Task: estimate the RPBE on rescaled r2SCAN geometries result for a suspended 0.44 nm diameter [100]-oriented nanowire of tetragonal NbAs [I4₁md] (3-atom NbAs₂ repeat unit) (remark: this method missed its lab check on elements' work functions).
Answer: electron work function 4.19 eV

Task: estimate the rev-vdW-DF2 result for AlCl* on Mo(110) (simulation cell of 1.12 nm² in the surface plane) (remark: at best metastable in rev-vdW-DF2; lies above a mixture of thinner and denser layers in rev-vdW-DF2).
Answer: work function Φ at 5.3 nm⁻² 5.09 eV and Δq_Bader per adsorbate (mean, negative for electron gain) at 5.3 nm⁻² 0.32 e